Simulation summary

formula, space group, theory, result
Sr2MgCu3Sn4, P-4m2, DFT (r2SCAN), real part ε1 of the complex permittivity for 633 nm light -1.4; imaginary permittivity ε″ at 633 nm 7.9
Cr5Al, Cmmm, DFT (r2SCAN), distance between nearest chromium atoms 2.50 angstrom; nearest-neighbour bond length d(Cr–Al) 2.59 angstrom